gas-phase reaction HfCpCl3 + SiH3NHSiH3 → Hf(N(SiH3)2)CpCl2 + HCl, second reactant: a molecular model of an imide bridge; surface modeled: silicon nitride by ωB97M-V//ωB97X-D3(BJ) → Eckart tunneling coefficient of the highest-lying transition state at 100 °C 1, Eckart tunneling coefficient of the highest-lying transition state at 200 °C 1, Eckart tunneling coefficient of the highest-lying transition state at 300 °C 1, Eckart tunneling coefficient of the highest-lying transition state at 400 °C 1
amorphous InGaZnO4, In atom (bonded to 5 O; to 6 O without the defect; 2.38 Å from the defect) at an O vacancy (charge 0; the missing O was bonded to 1 In, 1 Ga and 2 Zn; nearest metals Ga at 1.7 Å, Zn at 1.8 Å, Zn at 2.3 Å, In at 2.4 Å and Zn at 3.2 Å) by LAK on r2SCAN geometries (remark: such values missed their lab check, which had only other elements; a learned potential made the glass) → ¹¹⁵In quadrupolar coupling constant C_Q -285 MHz
pristine NiAl(110), S atom (bonded to H and C, and to Ni of the surface) of intact adsorbed MeSH, areal coverage of 1.08 per square nanometer by PBEsol ΔSCF on r2SCAN+rVV10 geometries (remark: its lab check passed, but had no case like this) → BE(S 2p3/2) relative to the Fermi edge with single-line experimental calibration 163.76 eV
the reaction C2H5* → CH3* + CH2* on Si-terminated TiSi(210) (axes b < c < a) by harmonic transition-state theory on rev-vdW-DF2 (remark: this method missed its lab check on barriers) → log10 of the forward rate coefficient in s⁻¹ at 200 °C -1.1, log10 of the forward rate coefficient in s⁻¹ at 300 °C 1.4, log10 of the forward rate coefficient in s⁻¹ at 400 °C 3.1, log10 of the reverse rate coefficient in s⁻¹ per surface site at 300 °C, for unit coverages of the reacting species 0.7
V_O in an W(110)/a-HfO₂/W(110) stack with 6.2 extra O atoms per nm², distance to the outermost electrode plane 1.5 Å, interface 1, neighbours: 1 Hf, 2 W, sheet density 8.8×10¹³ cm⁻² by LAK (remark: one site in one model; only its sign was checked against measurements) → electron barrier shift (positive for an increase in effective work function) -0.02 eV
HCHO* on Si-terminated t-WSi₂(112) by rev-vdW-DF2 (remark: this method missed its lab check) → chemisorption or physisorption energy (negative if bound) -1.87 eV, formation energy referenced to gas-phase CH₄, H₂O and H₂ 0.46 eV
Σ3 ATGB with boundary planes (55-1) and (117) and tilt axis [1-10] in cubic rock-salt MgO by DFT (r2SCAN) (remark: from thin grains and few k-points, so it can be tenths of an eV off; the two grains' band edges are offset, which narrows the gap) → E_HO − E_VBM(bulk) 0.32 eV, lowest unoccupied level minus the bulk CBM -1.30 eV
gaseous Zn(OH)(Me-amd), name: (N,N'-dimethylacetamidinato)(hydroxo)zinc by r2SCAN-D4//ωB97X-D3(BJ) (remark: not checked against measurements) → IP_vert 7.63 eV, IP_ad 7.43 eV
gaseous Ge(NMe2), name: (dimethylamido)germanium by PBE0-D3(BJ)//ωB97X-D3(BJ) (remark: not checked against measurements) → IP_vert 6.55 eV, IP_ad 6.50 eV, vertical first electron affinity 0.18 eV
initially bare amorphous HfO₂ surface after substitution of 2 F for each of 7.5 O atoms per nm², 1.20 nm² supercell by rev-vdW-DF2//r2SCAN+rVV10 (remark: a rebuilt layer, which a real surface needn't reach; one patch of a glass that a learned potential made; the slab may be too thin) → ΔV_vac relative to the unmodified surface, referenced to the bulk-like potential in the slab interior 1.52 eV
a free-standing (101) film of 5 cation layers cut from tetragonal (P42/nmc) Hf0.5Zr0.5O2, indexed on a 3.6 × 3.6 × 5.2 Å cell, Hf and Zr in alternate planes, at +3% biaxial strain, bare by PBEsol on r2SCAN+rVV10 geometries (remark: not checked against measurements) → energy of the corresponding bulk at the same strain with respect to unstrained monoclinic (P21/c) bulk 148.3 meV per cation
SiBr₄(a) → SiBr₃(a) + Br(a) on the Si-terminated (111) face of TiSi₂, Strukturbericht C54 by rev-vdW-DF2 (remark: this method missed its lab check) → activation energy from the adsorbed reactant 0.35 eV, E_TS relative to the gas-phase reactant -0.12 eV
h-BN-like bulk AlN (layers kept flat) with 6.25% of the cations replaced by Be and 2.08% of the N atoms removed for charge compensation, zero stress, one Al₄₅Be₃N₄₇ special quasirandom structure (SQS) by DFT (PBEsol) (remark: not checked against measurements) → energy relative to the wurtzite phase 154.2 meV per formula unit
bare W(110) surface, C atom (bonded to 2 H, C and S) of intact adsorbed HexSH, areal coverage of 0.88 per square nanometer by PBEsol ΔSCF on r2SCAN+rVV10 geometries (remark: its lab check passed, but had no case like this; at best metastable, as a reacted form is lower) → BE(C 1s) relative to the Fermi edge with single-line experimental calibration 285.00 eV
pristine Ru(0001), tetrakis(ethylmethylamido)hafnium adsorbed on a full inhibitor layer of pyridine (bound by pyridine → pyridine*; 2.5 per nm²), surface cell area 1.57 nm² by r2SCAN+rVV10 (remark: the inhibitors move aside, over an unknown barrier) → closest H···Ru contact, H of the molecule to Ru of the surface 2.91 angstrom, vertical position of the precursor's Hf atom relative to the topmost non-hydrogen atom of the unperturbed layer, positive above 3.5 angstrom, net Bader charge of the adsorbed molecule -0.02 e
wurtzite-type GaN with zinc substituted on 8.33% and germanium on 8.33% of the cation sites, zero stress, one Ga₄₀Zn₄Ge₄N₄₈ special quasirandom structure (SQS) by DFT-LDA (remark: not checked against measurements) → a 3.154 angstrom, lattice constant c 5.146 angstrom
dried amorphous SiO2, with strained, exposed Si and 1.4 free OH per nm², surface Si atom (bonded to 4 O, and to O of the adsorbate; 1.0 Å below the adsorbate-free surface's top heavy atom) beside intact adsorbed H2O, coverage 0.69 per nm² by r2SCAN ΔSCF on r2SCAN+rVV10 geometries (remark: its lab check passed, but had no case like this; one small patch, and a learned potential made the glass; the surface is metastable, as it has a lower form; at best metastable, as a reacted form is lower) → Si 2p3/2 core-electron binding energy (CEBE) from the adsorbate-free substrate's vacuum level on a scale anchored to one measured line 109.48 eV, Si 2p3/2 CLS relative to the substrate component 0.66 eV, initial-state component of the Si 2p3/2 binding energy shift with respect to the substrate line 0.68 eV, final-state (screening) contribution to the Si 2p3/2 binding energy shift from the substrate line -0.02 eV
amorphous Ga2O3, O atom (bonded to 3 Ga at 1.82 to 1.95 Å), defect-free, quenched sample 3 by LAK on r2SCAN geometries (remark: such values missed their lab check; a learned potential made the glass) → ¹⁷O quadrupolar coupling constant C_Q 3.16 MHz
cobalt disilicide, close-packed B-type step (triangular microfacet) on the (111) surface, fluorite structure, unreconstructed, terraces terminated by a complete Si-Co-Si trilayer, single-layer step, from vicinal (331) with terrace width 7.6 Å, third most stable edge termination in PBEsol at mid-range chemical potentials, lowest-coordinated atom 4-fold Co, Si deficit of 1 per period relative to bulk plus terraces, for the 6-fold coordinated Si atom (2.76 Å cutoff) by DFT (PBEsol) → displacement u_⊥ from the bulk lattice site (normal to the vicinal plane, positive outwards) -0.11 angstrom, average bond length change relative to bulk -0.7 %
elementary step N₂H₄* + Cl* ⟶ NH₂NH* + HCl* on Cl-precovered Mo(110) at 8.9 Cl per nm², supercell area of 1.12 nm² by harmonic transition-state theory on optB88-vdW//rev-vdW-DF2 (remark: the same calculation in rev-vdW-DF2 missed its lab check on clean surfaces' barriers; the layer rearranges into a higher form than its reference, and a lower one may exist; the barrier may be too high, as the path starts above the reactants' lowest state) → log₁₀(k_1/s⁻¹), forward step, per site with θ = 1 for each adsorbed reactant, T = 200 °C 7.3, log₁₀(k_1/s⁻¹), forward step, per site with θ = 1 for each adsorbed reactant, T = 300 °C 8.6, log₁₀(k_1/s⁻¹), forward step, per site with θ = 1 for each adsorbed reactant, T = 400 °C 9.4, log10 of the reverse rate coefficient in s⁻¹ per surface site at 300 °C, for unit coverages of the reacting species 6.1
pristine RuAl(110), surface Ru atom (bonded to 6 Al and 4 Ru, and to F and Ta of the adsorbate; 0.1 Å above the adsorbate-free surface's top heavy atom; one of 2 alike) beside intact adsorbed TaF5, areal coverage of 1.00 per square nanometer by r2SCAN ΔSCF on r2SCAN+rVV10 geometries (remark: its lab check passed, but had no case like this; its calibration, in a metal, may not carry over) → BE(Ru 3d5/2) relative to the Fermi edge with single-line experimental calibration 278.85 eV
the reaction Al(N(CH3)2)3* + TiBr4* → Al(N(CH3)2)3Br* + TiBr3* on Al-terminated Al3Ti(110) by harmonic transition-state theory on RPBE//rev-vdW-DF2 (remark: the program warned about an electronic state) → log₁₀(k_1/s⁻¹), forward step, per site with θ = 1 for each adsorbed reactant, T = 200 °C 0.7, log₁₀(k_1/s⁻¹), forward step, per site with θ = 1 for each adsorbed reactant, T = 300 °C 2.9, log₁₀(k_1/s⁻¹), forward step, per site with θ = 1 for each adsorbed reactant, T = 400 °C 4.4, log10 of the reverse rate coefficient in s⁻¹ per surface site at 300 °C, for unit coverages of the reacting species 8.0
amorphous phase of Al₃O₃N, one He atom, at the saddle point of the bottleneck found in one amorphous cell, encircled by 4 Al, 1 N and 3 O atoms, centered 0.97 Å from the closest unperturbed network atom, He and O making the closest contact at 1.87 Å by r2SCAN+rVV10 (remark: a learned potential made the glass; bonds of the glass change) → atoms-in-molecules (AIM) charge on helium -0.05 e, largest single-atom displacement of the glass network 1.00 angstrom, strain energy stored in the glass 0.83 eV, strain energy remaining after removal of the gas 0.25 eV
the gas-phase dissociative electron attachment e⁻ + TaCl3(OtBu) → TaCl3 + OtBu⁻ by B2GP-PLYP-D3(BJ)//ωB97X-D3(BJ) (remark: not checked against measurements; a ground state's spin is unsure) → thermodynamic threshold (T = 0 K) 3.06 eV